Calculated properties

triclinic IrTe2 (iridium ditelluride) (#2)
functional: r2SCAN+rVV10
layer spacing in the crystal: 5.48 Å
shortest contact between layers: 3.43 Å

orthorhombic Ba3SiI2 (#70), neutral vacancy on the Ba sublattice (V_Ba), site 32h at 0.11 0.36 0.22, Ba-rich
functional: r2SCAN+rVV10
unrelaxed formation energy: 3.03 eV
change of net moment: 0.0 μB

ZnBe3Se4 (P-43m), Ce on Zn's site
functional: HSE06 hybrid DFT
transition level above valence band (+1/0): 3.15 eV
transition level below conduction band (+1/0): 0.41 eV
transition level above valence band (0/-1): 3.49 eV
transition level below conduction band (0/-1): 0.07 eV
transition level above valence band (-1/-3): 3.50 eV
transition level below conduction band (-1/-3): 0.06 eV

monoclinic LaY7O12 (011) (#15), terminated by 3 O, with 6 O beneath, from the bulk band edges
functional: r2SCAN meta-GGA
electron affinity: 1.36 eV

sphalerite zinc monoselenide, antisite Zn on the Se sublattice (Zn_Se)
functional: r2SCAN with HSE06 band edges
unpaired electrons (charge +2): 0.00
unpaired electrons (charge +1): 1
unpaired electrons (charge 0): 0.00
unpaired electrons (charge -1): 1

BaRuO4 (P21/c), (011) surface, ending in O over O and BaRu, from the bulk band edges
functional: r2SCAN meta-GGA
electron affinity: 4.07 eV

orthorhombic Rb2AgNbS4 (010) (#70), terminated by 2 S, with Rb2AgNb beneath, from the bulk band edges
functional: HSE06 hybrid DFT
electron affinity: 2.89 eV

MgS (R3m), (01-12) surface, ending in half a plane of Mg over S, Mg, S and Mg, from the bulk band edges
functional: HSE06 hybrid DFT
ionization energy: 7.72 eV

rankinite (tricalcium disilicate), (001) face, O-terminated, with Ca and SiO2 beneath, from the bulk band edges
functional: r2SCAN meta-GGA
ionization energy: 6.16 eV

ZrS2 (P63mc), Nb on Zr's site
functional: r2SCAN+rVV10 with HSE06 band edges
transition level above valence band (+1/0): 1.00 eV
transition level below conduction band (+1/0): 0.79 eV

Ta0.5Nb0.5B2 (#191), chemically disordered alloy
functional: r2SCAN meta-GGA
formation energy: -0.72 eV/atom

monoclinic GaVO4 (gallium orthovanadate) (#12), vacancy on the Ga sublattice (v_Ga)
functional: r2SCAN with HSE06 band edges
remark: further charges may be stable
transition level above valence band (+3/+2): 0.66 eV
transition level below conduction band (+3/+2): 3.05 eV
transition level above valence band (+2/+1): 0.95 eV
transition level below conduction band (+2/+1): 2.76 eV
transition level above valence band (+1/-3): 1.51 eV
transition level below conduction band (+1/-3): 2.20 eV

LiGaW2O8 (P2/c), Si on Ga's site
functional: r2SCAN with HSE06 band edges
remark: further charges may be stable
transition level above valence band (+1/0): 3.76 eV
transition level below conduction band (+1/0): 0.92 eV

Cr2Ga0.25Ge0.75C (#194), chemically disordered alloy
functional: r2SCAN meta-GGA
mixing energy: -0.9 meV/atom
interaction parameter: -0.019 eV per shared site
density: 6.58 g/cm³
volume above Vegard's law: -0.4 %

trigonal Ti3O (0001) (#163), terminated by a half-occupied layer of O, with 3 Ti beneath
functional: r2SCAN meta-GGA
work function: 4.23 eV

triclinic ordered NiGe0.125Si0.875 (010) (#2), Si-terminated, with Ni, Ni, Si, Ni, Si and Ge beneath
functional: r2SCAN meta-GGA
work function: 4.85 eV

monoclinic BiAs3S6 (10-1) (#11), As-terminated, with S beneath
functional: r2SCAN+rVV10
outer atoms move out from slab middle (As): -0.17 Å

Cd5ZnO6 (C2/m), (10-1) surface, ending in O over Cd5ZnO4, from the bulk band edges
functional: HSE06 hybrid DFT
electron affinity: 4.42 eV

orthorhombic Yb(OH)2Cl (#62)
functional: r2SCAN+rVV10
exfoliation energy: 50.5 meV/Å²
exfoliation energy: 91 meV/atom
layer ionisation energy: 7.54 eV
layer electron affinity: 6.84 eV

orthorhombic CsAgBr2 (021) (#63), Br-terminated, with Ag beneath
functional: r2SCAN+rVV10
filled surface states above valence top: 0.18 eV
tensile surface stress averaged over directions: -0.1 N/m

rhombohedral ordered BaSe0.5S0.5 (#166), substitutional N on the Se site (N_Se)
functional: r2SCAN+rVV10 with HSE06 band edges
transition level above valence band (+1/0): 0.86 eV
transition level below conduction band (+1/0): 2.04 eV
transition level above valence band (0/-1): 1.81 eV
transition level below conduction band (0/-1): 1.10 eV

NbSn2 (Fddd), (010) surface, ending in half a plane of Nb2Sn2 over Sn
functional: r2SCAN meta-GGA
tensile surface stress averaged over directions: 0.9 N/m

alpha-gallium mononitride, Mg-P pair (Mg_Ga–P_N)
functional: HSE06 hybrid DFT
remark: Mg_Ga–P_N(+5) may not be converged; Mg_Ga–P_N can rearrange into a lower defect
binding energy (positive if they attract) (Mg_Ga(0) + P_N(+1) + 4 h⁺ → Mg_Ga–P_N(+5)): 3.76 eV

cubic ordered ZnTe0.75Se0.25 (#215), substitutional F on the Se site (F_Se), in the growth that favours it most
functional: r2SCAN+rVV10 with HSE06 band edges
formation energy with Fermi level at valence band top (charge +1): 0.56 eV
formation energy with Fermi level at valence band top (charge 0): 2.48 eV
formation energy with Fermi level at valence band top (charge -1): 3.31 eV

orthorhombic CoSbS3 (#62), substitutional F on the S site (F_S), site 4c at 0.28 0.25 0.21
functional: r2SCAN with HSE06 band edges
zero phonon line (hole capture at charge 0): 0.60 eV
relaxation energy (hole capture at charge 0): 0.28 eV
mean phonon energy (hole capture at charge 0): 17 meV
lower bound on the Huang Rhys factor (hole capture at charge 0): 17.1
classical barrier to nonradiative capture (hole capture at charge 0): 0.09 eV
emission peak if radiative (hole capture at charge 0): 0.32 eV

SrAgGa6 (P4/mmm), (001) surface, ending in half a plane of Sr over Ga
functional: r2SCAN meta-GGA
tensile surface stress averaged over directions: 1.8 N/m

orthorhombic ordered Mg0.5Zn0.5O (#26), substitutional N on the O site (N_O), site 2a at 0 0.16 0.62
functional: HSE06 hybrid DFT
transition level above valence band (+2/0): 0.89 eV
transition level below conduction band (+2/0): 2.97 eV
transition level above valence band (0/-1): 2.34 eV
transition level below conduction band (0/-1): 1.52 eV

cubic ordered BaZr0.5Ti0.5O3 (#225), H interstitial (H_i)
functional: r2SCAN with HSE06 band edges
remark: further charges may be stable
transition level above valence band (+1/0): 3.70 eV
transition level below conduction band (+1/0): 0.16 eV

K2NiF4-type dibarium stannate (100), Ba2SnO4-terminated, with Ba2SnO4 beneath
functional: r2SCAN meta-GGA
calculated gap at face: 2.48 eV

monoclinic La2MgPtO6 (#14), vacancy on the La sublattice (V_La), in the growth that favours it most
functional: r2SCAN with HSE06 band edges
remark: further charges may be stable
formation energy with Fermi level at valence band top (charge -2): 5.73 eV
formation energy with Fermi level at valence band top (charge -3): 6.78 eV

Ge8Se7S (P-1), N on Se's site, site 2i at 0.39 0.41 0.65, in the growth that favours it most
functional: r2SCAN+rVV10 with HSE06 band edges
remark: further charges may be stable
formation energy with Fermi level in mid gap: 1.77 eV

rhombohedral BiWO2 (#166), Bi–W antisite pair, charge: 0
functional: r2SCAN+U
energy to exchange two nearby atoms: 1.99 eV